Computed values

* Zn on amorphous Al2O3: r2SCAN with HSE06 band edges (remark: a learned potential made the glass; doubtful) Schottky barrier height for holes 4.47 eV
* chalcopyrite AlCuTe2: DFT-r2SCAN net spin moment 0.0 Bohr magnetons per atom
* Fm-3m Pt(100) on P42/mcm AgTaF6(001), fit 3: r2SCAN+rVV10 (remark: this method failed a lab check: work of separation) work of separation (WoS) 0.877 J/m2
* cubic AgCl(110)/cubic BAs(110): r2SCAN+rVV10 with HSE06 band edges valence band offset ΔEv (positive if lower in BAs) -1.13 eV, conduction band offset ΔEc (positive if lower in BAs) -0.528 eV
* film of Er3Si5 on ZnS(001): r2SCAN with HSE06 band edges (remark: this method failed a lab check: a barrier's change between two contacts on one III–V crystal; this method failed a lab check: a barrier's change between two nitrides or other such compounds on Si or Ge; 4f levels left out) Schottky barrier height for electrons 0.563 eV, Schottky barrier height for holes 2.80 eV
* I4/mmm NbGa3(101) on C2/c Al2Ge2O7(100): r2SCAN+rVV10 with HSE06 band edges (remark: this method failed a lab check: a barrier's change between two metals on one substrate) Schottky barrier height for electrons 1.36 eV, Schottky barrier height for holes 4.30 eV
* Y2N in R-3m, No. 166: DFT-r2SCAN rigidity modulus 31 GPa, Young's modulus E 82 GPa
* GaAs–In0.25Al0.125Ga0.625As heterointerface, (001) orientation, at the in-plane lattice constant of In0.125Al0.875As: HSE06 + SOC conduction band offset ΔEc (positive if lower in GaAs) -0.0881 eV, valence band offset ΔEv (positive if lower in In0.25Al0.125Ga0.625As) 0.0589 eV, calculated bandgap of GaAs 1.14 eV, calculated bandgap of In0.25Al0.125Ga0.625As 1.11 eV
* rhombohedral Sr2NBr(0001) with a cubic KMgF3(100) overlayer, coincidence cell 2: r2SCAN+rVV10 work of separation (WoS) 0.186 J/m2, shortest nearest-neighbor distance across the interface 2.75 Å, interfacial dipole shift 0.377 eV
* monolayer WS2 supported on Cu3Au(111): r2SCAN+rVV10 unrelaxed work of separation W_sep 0.817 J/m2, interlayer distance 2.44 Å, work function Φ of the contact 4.74 eV, vacuum-level shift ΔE_vac upon sheet adsorption -0.234 eV
* 4H-SiC/a-Ta0.8Hf0.2O2.4 interface: r2SCAN with hybrid band edges (remark: a learned potential made the glass) VBO (barrier for holes) 2.17 eV
* cubic BP(111)A with a trigonal SrMg2N2(0001) overlayer, coincidence cell 3: r2SCAN+rVV10 work of separation (WoS) 1.99 J/m2, shortest nearest-neighbor distance across the interface 1.42 Å, interfacial dipole shift -2.73 eV